We ran HSE on interstitial Rh in beta-Si3N4 (P63/m) (charge +1, spin 1, about S6 symmetry, nucleus: Rh with 6 N at 2.46 Å and 6 Si at 2.81 Å, part of the defect and with the most spin) (remark: transition-metal guests' couplings missed their lab check; the orbital term is left out, and may be large) and found that its smallest-magnitude eigenvalue of the ¹⁰³Rh hyperfine tensor A is 65.8 MHz, its intermediate-magnitude principal value of the ¹⁰³Rh hyperfine tensor is 65.8 MHz, its principal component of the ¹⁰³Rh A tensor largest in absolute value is 90.3 MHz and its A_iso core-polarization term for ¹⁰³Rh is 15.6 MHz.
When Rh substituting for Ge (Rh(Ge)) in rutile GeO2 (charge +1, spin 1, about D2h symmetry, nucleus: Rh with 6 O at 1.91 to 1.92 Å, part of the defect and with the most spin) is calculated with HSE (remark: transition-metal guests' couplings missed their lab check; the orbital term is left out, and may be large), the smallest-magnitude eigenvalue of the ¹⁰³Rh hyperfine tensor A is 16.7 MHz, the intermediate-magnitude principal value of the ¹⁰³Rh hyperfine tensor is 47.5 MHz, the principal component of the ¹⁰³Rh A tensor largest in absolute value is 48.5 MHz and the A_iso core-polarization term for ¹⁰³Rh is 12.2 MHz.
When Rh on Ga's site in InGaZnO4 (P2/m) (Ga and Zn ordered in rows, charge 0, spin 1, about Cs symmetry, nucleus: Rh with 5 O at 2.01 to 2.05 Å, part of the defect and with the most spin) is calculated with HSE (remark: transition-metal guests' couplings missed their lab check; the orbital term is left out, and may be large), the smallest-magnitude eigenvalue of the ¹⁰³Rh hyperfine tensor A is 29.6 MHz, the intermediate-magnitude principal value of the ¹⁰³Rh hyperfine tensor is 33.6 MHz, the principal component of the ¹⁰³Rh A tensor largest in absolute value is 104 MHz and the A_iso core-polarization term for ¹⁰³Rh is 14.4 MHz.